YAs (F-43m) was studied in DFT (r2SCAN), where its crystal density equals 4.05 g cm⁻³ and its crystal binding energy relative to isolated atoms equals 4.76 eV per atom. Experimentally, YAs (Fm-3m) has a cohesive energy of 1043 kJ/mol (heats of formation). Experimentally, YAs (cubic, Fm-3m) has a density of 5.59 g/cm³.